At the a hydrogen-like model (on r²SCAN's band mass) level, a N-for-C substitution in barium carbide Ba₂C₃ (Pnnm) (remark: a hydrogen-like estimate) shows a donor ionization energy of 0.06 eV and a deepest defect level measured from the nearest band edge of 0.06 eV.
At the r²SCAN+rVV10, against HSE06's band edges level, H in an interstitial position in ordered Cd₀.₇₅Zn₀.₂₅Te (P3m1) shows a donor ionization energy of 0.82 eV, an acceptor charge transition level referenced to the VBM of 0.79 eV, a deepest defect level measured from the nearest band edge of 0.79 eV and a defect formation energy of interstitial hydrogen in the +1 charge state for EF at the top of the valence band of 1.20 eV.
At the r²SCAN, against HSE06's band edges level, H in an interstitial position in open-framework silicon (Si24) shows a donor ionization energy of 0.41 eV, a deepest defect level measured from the nearest band edge of 0.41 eV, an acceptor charge transition level referenced to the VBM of 0.63 eV and a defect formation energy of interstitial hydrogen in the +1 charge state for EF at the top of the valence band of 1.38 eV.
At the r²SCAN, against HSE06's band edges level, a Ni-for-Cu substitution in potassium copper arsenide K₂CuAs (Cmcm) shows a donor ionization energy of 1.45 eV, an acceptor charge transition level referenced to the VBM of 1.51 eV, a deepest defect level measured from the nearest band edge of 0.41 eV, an acceptor-related photoluminescence band maximum ħω_max of 1.19 eV and a defect capture barrier Eb (classical) of 1.41 eV.